First-principles data

With TM, we obtain for GaMn3Zr2 in R-3m (at 5 GPa) an average volume per atom of 14.2 Å³ per atom.
With HSE03, we obtain for Au4Sc3 in I4/mmm an average volume per atom of 19.5 Å³ per atom.
Calculations on Bi2Te3-type indium(III) telluride in R-3m (at 2 GPa) with HSE06+D3(BJ) yield a calculated VBM–CBM gap of 0.00 eV. As measured, In2Te3 (F-43m) at ambient pressure has a band gap of 1.2 eV.
Calculations on ordered In0.75Ga0.25As0.5Sb0.5 in Pmm2 with HSE06 (remark: doubtful: it includes the strain energy of another functional's geometry) yield a ΔHf of -0.28 eV per atom.
Calculations on ordered Cd0.25Hg0.25Zn0.5S in I-42m with HSE06 yield a calculated VBM–CBM gap of 2.03 eV.
With r2SCAN, we obtain for Zr4VMo5Ir2 in Amm2 (+3.6% shear strain between [100] and [001]) an average distance from each atom to its closest neighbor of 2.711 angstrom, a shortest Zr nearest-neighbour distance of 2.972 angstrom and a longest Zr bond length in the first coordination shell of 3.463 angstrom.
Calculations on ordered LiMg0.5Zn0.5N in R3m with PBEsol yield a ΔHf of -0.52 eV per atom.
With r2SCAN+rVV10, we obtain for Mg3Cd3S2Se4 in P3m1 a conduction-band effective mass of 0.18 m0.
Calculations on AlNbHf2 in Cmcm with PBEsol yield an average volume per atom of 18.8 Å³ per atom.
With r2SCAN, we obtain for GaAu2Mg2 in Immm an average volume per atom of 18.7 Å³ per atom.
With rVV10, we obtain for C14H4Te12 in P-1 (constrained to the C14H4Se12 lattice) an average DOS within approximately ±0.4 eV of the Fermi level of 0.148 states/eV per atom.
With r2SCAN, we obtain for AlCuPt2 in P4/mmm a unit cell dimension a of 3.969 angstrom, a length of lattice vector c of 3.491 angstrom, a ρ_calc of 14.51 g/cm3, an average distance from each atom to its closest neighbor of 2.643 angstrom and a shortest Pt nearest-neighbor distance of 2.643 angstrom.
Calculations on Ga2Co2Se5 in P-3m1 (at 1.5 GPa) with optB88-vdW yield a total magnetic moment per atom of 0.23 Bohr magnetons per atom.
Calculations on stannite copper cadmium tin selenide with PBEsol yield a calculated VBM–CBM gap of 0.00 eV. In the lab, it shows a band gap of 0.96 eV (tetragonal).
With r2SCAN, we obtain for Co6Ta7 μ phase (-1% isotropic strain within the (0001) plane) an average DOS within approximately ±0.4 eV of the Fermi level of 0.982 states/eV per atom, an E(ε) − E(0) of 4.179 meV per atom and an average in-plane stress (σxx + σyy)/2 (tensile > 0) of -4.694 GPa.
Calculations on C5H5FIN in P21/m with HSE06+D3 yield a calculated Eg^dir of 3.057 eV.